With r2SCAN+rVV10, we obtain for the point defect P_S (site 1 of 3) in Cd2Zn4S3Se3 in P3m1 (substitution level 1/12) (remark: doubtful: the moment doesn't fit the electron count, so bands are partly filled on this k-mesh) a net spin moment of the cell of 0.553 μB and a largest spin moment on one atom of 0.046 μB.